At the r2SCAN meta-GGA level, NiCoPd2Te6 (R3) shows a modulus of the cobalt nuclear quadrupole coupling e²Qq/h of 4.19 MHz and a highest-frequency Co NQR line of 0.897 MHz. According to HSE06 hybrid DFT, Tl5MnBr8 (#5) has a computed direct gap Eg^dir of 1.63 eV and a computed band-gap energy (incl. SOC) of 1.62 eV.